DFT results

Compound	Space group	System	Theory	Result
ScHf3Al8	No. 8	Tl-on-Al substitution (site 2 of 4), substituted fraction x = 1/24	r²SCAN	lattice constant a 9.160 angstrom; lattice parameter b 5.289 angstrom; c 9.189 angstrom; mean distance between the dopant and its 6 nearest neighbours 2.717 angstrom; change in average atomic volume 1.260 %
TaPt	No. 51	-	r²SCAN	lattice constant a 13.90 angstrom; lattice parameter b 2.804 angstrom; c 4.972 angstrom; density 19.34 g/cm^3; mean nearest-neighbor separation 2.792 angstrom; minimum interatomic distance 2.769 angstrom